Al on Si's site near the interface of SiO2 on the polar faces of Al0.25Ga0.75N, 5.7 Å into the amorphous SiO2 from interface 2, the N face, (000-1), of Al0.25Ga0.75N against SiO2, at a site bonded to 4 O / HISS (remark: one site in one model; the same calculation in HSE06 missed its lab check) / (0/-1) charge transition level above the VBM of Al₀.₂₅Ga₀.₇₅N: 0.95 eV